With r2SCAN on HSE06 geometries, we obtain for $\mathrm{C_{O}}$–$\mathrm{Ta_{Hf}}$ in polar orthorhombic HfO$_{2}$ (Pca2$_{1}$) (charge 0, spin 1/2, on the O site with 3 Hf at a mean 2.10 Å, about C1 symmetry, nucleus: Hf with 6 O at 2.04 to 2.27 Å and 1 C at 2.24 Å, 2.24 Å from the atom with the most spin) (remark: this charge is never the stable one; the electron may be partly the host's own) a net spin within the atom's Voronoi cell of 0.003 electrons.